Simulation summary

[r²SCAN] Na₂HfSe₂S (C2/m, #12): Bader partial charge averaged over Na sites = 0.86 e, Bader partial charge averaged over Hf sites = 2.20 e, Bader partial charge averaged over Se sites = -1.29 e, Bader partial charge averaged over S sites = -1.34 e
[r2SCAN+rVV10] NiTeS (P3m1, #156): Bader partial charge averaged over Ni sites = 0.36 e, Bader partial charge averaged over Te sites = 0.26 e, Bader partial charge averaged over S sites = -0.61 e
[r²SCAN] NiCuZn (C2/c, #15): Bader partial charge averaged over Ni sites = -0.19 e, Bader partial charge averaged over Cu sites = -0.05 e, Bader partial charge averaged over Zn sites = 0.24 e
[r2SCAN+rVV10] Na₂PmYTe₄ (P2/m, #10): Bader partial charge averaged over Na sites = 0.86 e, Bader partial charge averaged over Pm sites = 1.77 e, Bader partial charge averaged over Y sites = 1.88 e, Bader partial charge averaged over Te sites = -1.34 e
[r2SCAN+U] Na₅Li₄Ti₅O₁₄ (P1, #1): Bader partial charge averaged over Na sites = 0.86 e, Bader partial charge averaged over Li sites = 0.90 e, Bader partial charge averaged over Ti sites = 2.28 e, Bader partial charge averaged over O sites = -1.38 e
[r²SCAN] HfPd₂Au₆ (C2/m, #12): Bader partial charge averaged over Hf sites = 1.97 e, Bader partial charge averaged over Pd sites = -0.20 e, Bader partial charge averaged over Au sites = -0.26 e
[r2SCAN+U] TlPuO₄ (P2₁/c, #14): Bader partial charge averaged over Tl sites = 0.87 e, Bader partial charge averaged over Pu sites = 2.79 e, Bader partial charge averaged over O sites = -0.91 e
[r²SCAN] full-Heusler Ru₂CrAl (Fm3̄m, #225): Bader partial charge averaged over Ru sites = -1.45 e, Bader partial charge averaged over Cr sites = 0.91 e, Bader partial charge averaged over Al sites = 2.00 e
[r²SCAN] La₁₄MgAl (P4/mmm, #123): Bader partial charge averaged over La sites = 0.15 e, Bader partial charge averaged over Mg sites = -0.56 e, Bader partial charge averaged over Al sites = -1.58 e
[r²SCAN] LaPtCu₄ (F4̄3m, #216): Bader partial charge averaged over La sites = 1.43 e, Bader partial charge averaged over Pt sites = -0.98 e, Bader partial charge averaged over Cu sites = -0.11 e
[r2SCAN+rVV10] C₇H₈N₂ (I4̄, #82): Bader partial charge averaged over C sites = 0.14 e, Bader partial charge averaged over H sites = 0.20 e, Bader partial charge averaged over N sites = -1.31 e
[r²SCAN] Hf₃TiPt₄ (Pm, #6): Bader partial charge averaged over Hf sites = 1.84 e, Bader partial charge averaged over Ti sites = 1.58 e, Bader partial charge averaged over Pt sites = -1.77 e
[r²SCAN] Ag₄Au₅In (P4/mmm, #123): Bader partial charge averaged over Ag sites = 0.22 e, Bader partial charge averaged over Au sites = -0.34 e, Bader partial charge averaged over In sites = 0.83 e
[r²SCAN] Zr₅Ru₆Ga (Immm, #71): Bader partial charge averaged over Zr sites = 1.58 e, Bader partial charge averaged over Ru sites = -1.34 e, Bader partial charge averaged over Ga sites = 0.17 e
[r²SCAN] YCoRu₂Ga₄ (R3̄m, #166): Bader partial charge averaged over Y sites = 1.71 e, Bader partial charge averaged over Co sites = -0.17 e, Bader partial charge averaged over Ru sites = -0.97 e, Bader partial charge averaged over Ga sites = 0.10 e
[r2SCAN+rVV10] Rb₂Y₂SnS₆ (C2/m, #12): Bader partial charge averaged over Rb sites = 0.82 e, Bader partial charge averaged over Y sites = 2.04 e, Bader partial charge averaged over Sn sites = 1.72 e, Bader partial charge averaged over S sites = -1.24 e
[r²SCAN] Ca₂CuZn (P4/mmm, #123): Bader partial charge averaged over Ca sites = 1.29 e, Bader partial charge averaged over Cu sites = -1.34 e, Bader partial charge averaged over Zn sites = -1.23 e
[r²SCAN] YMg11Pd (C2/m): Bader partial charge averaged over Y sites = 1.37 e, Bader partial charge averaged over Mg sites = 0.81 e, Bader partial charge averaged over Pd sites = -6.21 e
[r²SCAN] TaW₄Mo (P2₁/m, #11): Bader partial charge averaged over Ta sites = 0.75 e, Bader partial charge averaged over W sites = -0.14 e, Bader partial charge averaged over Mo sites = -0.17 e
[r²SCAN] Ag₂PdSnF₈ (P1̄, #2): Bader partial charge averaged over Ag sites = 0.85 e, Bader partial charge averaged over Pd sites = 1.14 e, Bader partial charge averaged over Sn sites = 2.82 e, Bader partial charge averaged over F sites = -0.71 e
[r²SCAN] CaAcMg2 (Fm-3m): Bader partial charge averaged over Ca sites = 1.24 e, Bader partial charge averaged over Ac sites = 0.60 e, Bader partial charge averaged over Mg sites = -0.92 e
[r²SCAN] Ba₂Pd₆GaBi (C2/m, #12): Bader partial charge averaged over Ba sites = 1.34 e, Bader partial charge averaged over Pd sites = -0.50 e, Bader partial charge averaged over Ga sites = 0.40 e, Bader partial charge averaged over Bi sites = -0.07 e
[r2SCAN+rVV10] Ba₂YSb₂ (Ibam, #72): Bader partial charge averaged over Ba sites = 1.26 e, Bader partial charge averaged over Y sites = 1.40 e, Bader partial charge averaged over Sb sites = -1.96 e
[r²SCAN] Ca₃Pd₂Ga₇ (R3̄m, #166): Bader partial charge averaged over Ca sites = 1.34 e, Bader partial charge averaged over Pd sites = -0.79 e, Bader partial charge averaged over Ga sites = -0.35 e
[r²SCAN] CaGeN₂ (Pna2₁, #33): Bader partial charge averaged over Ca sites = 1.50 e, Bader partial charge averaged over Ge sites = 2.02 e, Bader partial charge averaged over N sites = -1.76 e
[r2SCAN+rVV10] K₃YBi₂S₆ (C2/m, #12): Bader partial charge averaged over K sites = 0.80 e, Bader partial charge averaged over Y sites = 2.04 e, Bader partial charge averaged over Bi sites = 1.39 e, Bader partial charge averaged over S sites = -1.20 e
[r²SCAN] Y₃MgCo₈ (R3m, #160): Bader partial charge averaged over Y sites = 1.47 e, Bader partial charge averaged over Mg sites = 1.53 e, Bader partial charge averaged over Co sites = -0.74 e
[r2SCAN+U] La₃GdCu₂O₈ (P4mm, #99): Bader partial charge averaged over La sites = 2.11 e, Bader partial charge averaged over Gd sites = 2.14 e, Bader partial charge averaged over Cu sites = 1.04 e, Bader partial charge averaged over O sites = -1.32 e
[r²SCAN] YScCuAl (F4̄3m, #216): Bader partial charge averaged over Y sites = 1.46 e, Bader partial charge averaged over Sc sites = 1.44 e, Bader partial charge averaged over Cu sites = -1.27 e, Bader partial charge averaged over Al sites = -1.63 e
[r²SCAN] Ho₂Ni₃B₆ (Cmmm, #65): Bader partial charge averaged over Ho sites = 1.73 e, Bader partial charge averaged over Ni sites = -0.13 e, Bader partial charge averaged over B sites = -0.51 e
[r2SCAN+rVV10] Mn2TaTe6 (C2/m): Bader partial charge averaged over Mn sites = 0.88 e, Bader partial charge averaged over Ta sites = 1.42 e, Bader partial charge averaged over Te sites = -0.53 e
[r²SCAN] CrVSe₃ (P2₁/m, #11): Bader partial charge averaged over Cr sites = 1.25 e, Bader partial charge averaged over V sites = 1.35 e, Bader partial charge averaged over Se sites = -0.87 e